Task: estimate the GFN1-xTB (tight binding) result for ordered Ga0.4Al0.6P0.4As0.6 in No. 160.
Answer: bulk modulus 65 GPa

Task: estimate the DFT (PBE) result for hexagonal zinc metatitanate (remark: doubtful).
Answer: conduction-band effective mass 3.36 m_0

Q: What does MACE-MPA-0 (machine-learned potential) give for the lithium cobalt niobium oxide Li2Co3NbO8 in No. 166?
A: The volume per atom is 10 A^3/atom.

Task: estimate the DFT (r2SCAN) result for ordered Sc0.75Al0.25N in No. 12 (ε_biax = -1.6% in the (001) plane).
Answer: volume per atom 10 A^3/atom

Q: What does DFT (PBEsol) give for Nb2O5 in Pmmn?
A: The enthalpy of formation is -2.7 eV atom⁻¹.
When Nb2O5 (α, P2/m) is measured, the formation enthalpy is -1902 kJ/mol (298 K).

Task: estimate the DFT (PBE) result for rock-salt lead selenide in No. 225 (ε = -3% along [111], all other strain components zero).
Answer: strain energy 6.104 meV atom⁻¹ and uniaxial normal stress (compression negative) -2.167 GPa

Task: estimate the SevenNet-l3i5 (machine-learned potential) result for AuCuSn8 in C222 (+1% biaxial strain in the (001) plane).
Answer: strain energy 0.901 meV atom⁻¹ and half-trace of the in-plane stress tensor (compression negative) 0.561 GPa

Task: estimate the DFT (PBE) result for the cesium gold copper oxide Cs2AuCuO2 in No. 12.
Answer: theoretical energy band gap 1.3 eV